Simulation summary

## HgVAsO6 (space group P312)
r²SCAN shifted to the HSE06 gap results
refractive index at long wavelengths: 2.42
electronic permittivity: 5.86
refractive index at 589 nm: 2.61
birefringence at long wavelengths: 0.104
birefringence at 589 nm: 0.104
onset of direct absorption at 1 per μm: 2.76 eV

## Ir3AuBi8 (space group R-3)
r²SCAN+rVV10 results
shear modulus: 27.1 GPa
Young's modulus: 74.3 GPa
Poisson ratio: 0.37
density: 13.4 g/cm³
hydrostatic bulk modulus: 94.2 GPa
universal anisotropy index: 0.45

## BaSr2MgBr8 (space group P2/m)
r²SCAN+rVV10 results
electron effective mass: 0.45 electron masses

## LiPbVCl6 (space group P312)
r²SCAN+U results
field gradient Vzz (Li): 0.007 ×10²¹ V/m²
field gradient's asymmetry (Li): 0.00
quadrupole coupling size (Li): 0.0068 MHz
highest NQR line (Li): 0.0034 MHz
field gradient Vzz (Pb): -4.38 ×10²¹ V/m²
field gradient's asymmetry (Pb): 0.00

## BaAg2GeAs (space group I4mm)
DFT-r2SCAN results
formation energy: -0.51 eV per atom

## Cu2GaBS4 (space group I-4)
DFT-HSE06 results
calculated least direct gap: 3.08 eV
calculated band gap with spin-orbit coupling: 3.07 eV

## ZrIrPdCu (space group Pmmm)
DFT-r2SCAN results
nearest neighbours (Pd–Cu): 2.71 Å
nearest neighbours (Zr–Ir): 2.71 Å

## HfTaMnFe (space group P4mm)
DFT-r2SCAN results
magnetic moment: 0.00 μB per atom

## C18H12Cl2MnN6 (space group P-1)
r²SCAN+rVV10 results
electrons per atom (filled shells, Mn 3d): 5.2
band centre from the valence band top (filled shells, Mn 3d): -1.99 eV
electrons per atom (filled shells, C 2p): 2.5
band centre from the valence band top (filled shells, C 2p): -5.94 eV
electrons per atom (filled shells, N 2p): 3.4
band centre from the valence band top (filled shells, N 2p): -4.94 eV

## ZrTiPt2Sn2 (space group Pm)
DFT-r2SCAN results
calculated least direct gap: 1.07 eV
calculated band gap with spin-orbit coupling: 0.93 eV

## Y6Mg5Au (space group Cmmm)
DFT-r2SCAN results
formation energy: -0.23 eV per atom

## Ca2LaPaN4 (space group P2/m)
DFT-r2SCAN results
nearest neighbours (Pa–N): 2.25 Å
nearest neighbours (La–N): 2.54 Å
nearest neighbours (Ca–N): 2.55 Å

## HfAl2 (space group I41/amd)
DFT-r2SCAN results
colour CIELAB (L*): 79
colour CIELAB (a*): 2
colour CIELAB (b*): 0.00
colour CIELAB (C*): 2

## AgAu5Sb (space group P4/mmm)
DFT-r2SCAN results
formation energy: 0.03 eV per atom

## Ba2BiCoO6 (space group I4/mmm)
r²SCAN+U results
quadrupole coupling size (Bi): 281 MHz
highest NQR line (Bi): 46.9 MHz
field gradient Vzz (Co): 9.84 ×10²¹ V/m²
field gradient's asymmetry (Co): 0.00
quadrupole coupling size (Co): 100 MHz
highest NQR line (Co): 21.4 MHz

## Ta5NiRu6 (space group Immm)
DFT-r2SCAN results
formation energy: -0.36 eV per atom